First-principles data

ωB97X-D3(BJ) predicts that the gas-phase addition MoO2Br2 + BCl3 → MoO(BCl2O)Br2Cl has a r_B–Cl (broken bond, product geometry) of 3.41 Å, a Mayer bond index for the cleaved B-Cl bond in the product of 0.00, a length of the new molybdenum–chlorine bond in the reaction product of 2.28 Å, a Mo–Cl Mayer bond order in the product (new bond) of 1.11, a length of the new boron–oxygen bond in the reaction product of 1.35 Å and a B–O Mayer bond order in the product (new bond) of 1.28.